At the r2SCAN level, the (100) surface of Ba2YTaO6 (space group Fm-3m) shows a surface energy of 1.1 J/m². According to r2SCAN+rVV10, TlPd2Sc (space group Fm-3m) has a density of 10.90 g/cm³, a cohesive energy of 4.54 eV/atom and a states at Fermi level of 0.467 per eV per atom. According to r2SCAN+rVV10, CdBi2O6 (space group P-31m) has a net moment of 0.0 μB per atom. According to r2SCAN+rVV10, CsNaS2 (space group P63/mmc) has a net moment of 0.0 μB per atom. At the PBEsol level, Si: the Si(001) surface with 2 C and 1 O added, structure b377ec shows an energy from the start of -0.88 eV. According to derived from HSE06, and from the study of doping limits (r2SCAN+rVV10, against HSE06's band edges), NbAg3Se4 (space group P-43m) has a span between the two doping limits of 1.21 eV. According to r2SCAN, Zn2IrNi2 (space group C2/m) has an energy of formation of -0.1 eV per atom. According to PET-MAD, on a structure that it relaxed and DFT didn't, a (111)-oriented surface of half-Heusler PtMgSb has an adsorption energy of H by a learned potential, which relaxed the structure of -0.44 eV, an adsorption energy of CO by a learned potential, which relaxed the structure of -1.27 eV and an adsorption energy of H less that of CO by a learned potential, which relaxed the structure of 0.83 eV.